DFT results

TaMoWAl (space group I4/mmm) was studied in EAM (force field) (remark: doubtful: it relaxed to a cell whose proportions differ from the given one's by over 8%), where its mean atomic volume equals 16.7 Å³/atom.

Al5NAs3Sb (space group Cm) was studied in DFT (PBEsol), where its mean atomic volume equals 20.7 Å³/atom.

Within HSE06 hybrid DFT, LuSc3C3 (space group Cc) is found to have a mean atomic volume of 14.0 Å³/atom.

Within r2SCAN meta-GGA, WIr3Co2 (space group C2/m) is found to have a mean atomic volume of 13.5 Å³/atom.